Calculated properties

crystal, system, theory, remark, result
α-quartz SiO2, "Si_i, total magnetic moment 0 μB for q = +4 and 1 μB for q = +3, metastable configuration at q = +3", HSE, one charge is never the lowest (negative U); an unsure charge correction; one vibration describes it poorly; from an extrapolated curve; such values missed their lab check, "Huang Rhys factor (charge +3, from the geometry of charge +4) 130"
m-HfO2, "Na_Hf, total magnetic moment 2 μB for q = +1 and 1 μB for q = 0", DD-r2SCAN, the same atoms are lower as another defect; one vibration describes it poorly; from an extrapolated curve; such values missed their lab check, "Huang Rhys factor (charge +1, from the geometry of charge 0) 48"